Simulation summary

Mn3Al intermetallic (Fm-3m, #225), (110) face, 6.1 Å film
functional: DFT-PBE
remark: not the ground state; doubtful: the cells may be in different spin or electronic states, so their differences needn't come from the stated change
density of states within about 0.2 eV of the Fermi level: 0.922 states/eV per atom
spin polarisation near the Fermi level: 0.64 %
largest spin moment on one atom: 2.859 μB